First-principles data

## Al3Hf (space group I4/mmm), free-standing 0.94 nm thick (112) film, TiAl3-type structure, 4 atomic layers, 300 K, conduction along [1-10]
r²SCAN results
remark: not checked against measurements
ballistic conductance per width: 4.28 G₀/nm
ballistic conductance per cross-sectional area: 0.353 ×10¹⁵ S/m²
ratio to the bulk's ballistic conductance per area: 0.758
ratio to the bulk's conductivity (at the same constant relaxation time): 0.391